| Compound | Space group | Theory | Remark | ΔEf [eV per atom] |
|---|---|---|---|---|
| Sc5Ga4 | C2/m, no. 12 | r2SCAN | - | -0.58 |
| C6H4F8N2O6 | P-1, no. 2 | LDA | doubtful: it includes the strain energy of another functional's geometry | -1.00 |
| MgHg2Se3 | Cc | r2SCAN | - | -0.64 |
| TiCo7 | P-6m2, no. 187 | r2SCAN+rVV10 | doubtful: it includes the strain energy of another functional's geometry | -0.03 |